First-principles data

Formula & Space group & Case & Theory & Adsorption energy of intact H2 (r²SCAN) [eV] \\
\hline
ilmenite-type ZnTiO3 & R-3 & (0001) surface & r2SCAN & -0.10 \\
(1 0 0)-oriented cubic La3PI3 surface & I4132 & - & r2SCAN & -0.16 \\